DFT results

Formula & Space group & Functional & Remark & Onset of direct absorption at 1 per μm [eV] & Theoretical onset above band gap [eV] & Onset of direct absorption at 10 per μm [eV] & Direct absorption at 589 nm [per μm] & Efficiency of an ideal solar cell 0.5 μm thick by direct absorption [%] \\
\hline
monoclinic BaSnAs₂O₈ & C2/m & r2SCAN shifted to the HSE06 gap & - & 5.23 & 0.39 & 6.23 & 0.00 & 0.0 \\
Li2NiSiO4 & Pc & r2SCAN+U shifted to the HSE06 gap & - & 4.69 & 0.17 & 5.36 & 0.00 & 0.0 \\
rhombohedral FeLiNa₃H₆ & R-3m & r2SCAN shifted to the HSE06 gap & - & 3.91 & 0.36 & 5.56 & 0.00 & 0.2 \\
triclinic C₉H₁₂N₈ & P-1 & r2SCAN+rVV10 shifted to the HSE06 gap & - & 4.07 & 0.07 & 4.15 & 0.00 & 0.0 \\
orthorhombic BiErGeO₅ & Pbca & r2SCAN shifted to the HSE06 gap & 4f levels left out & 5.01 & 0.20 & 5.18 & 0.00 & 0.0 \\
triclinic C₁₈H₁₆MnN₅O₄ & P-1 & r2SCAN+rVV10 shifted to the HSE06 gap & - & 3.63 & 0.58 & 3.79 & 0.00 & 1.1 \\
BaAs2F8 & C2/m & r2SCAN+rVV10 shifted to the HSE06 gap & - & 6.12 & 0.02 & 6.57 & 0.00 & 0.0 \\
triclinic AmS₂O₉ & P-1 & r2SCAN shifted to the HSE06 gap & - & 2.80 & 0.02 & 2.93 & 0.00 & 7.0 \\
monoclinic Be₂K₂Si₃O₉ & P2₁/c & r2SCAN shifted to the HSE06 gap & - & 7.65 & 0.99 & 8.65 & 0.00 & 0.0 \\
tetragonal YbFr₂I₄ & I4/mmm & r2SCAN+rVV10 shifted to the HSE06 gap & - & 3.16 & 0.12 & 4.00 & 0.00 & 3.0 \\
rhombohedral manganese dioxide & R-3m & r2SCAN+U+rVV10 shifted to the HSE06 gap & - & 3.52 & 0.20 & 3.85 & 0.00 & 1.1 \\
monoclinic Rb₂SHI & P2₁/m & r2SCAN+rVV10 shifted to the HSE06 gap & - & 4.60 & 0.07 & 5.41 & 0.00 & 0.0 \\
Rb3K3CoF8 & R-3m & r2SCAN+U shifted to the HSE06 gap & - & 6.20 & 1.91 & 7.36 & 0.00 & 0.0 \\
monoclinic C₁₂H₂F₈N₂S₄ & P2₁/c & r2SCAN+rVV10 shifted to the HSE06 gap & - & 3.80 & 0.12 & 3.84 & 0.00 & 0.2 \\
Ra3Co2H12 & P-3m1 & r2SCAN shifted to the HSE06 gap & - & 4.31 & 0.17 & 5.60 & 0.00 & 0.0 \\
triclinic LaBaF₆ & P-1 & r2SCAN shifted to the HSE06 gap & - & 2.82 & 0.00 & 2.87 & 0.00 & 6.7 \\